DFT-LDA gives MgHg2Se2S [#1] a ΔE_mix vs. Cm MgHg2S3 and Cm MgHg2Se3 of 0.420 meV/atom.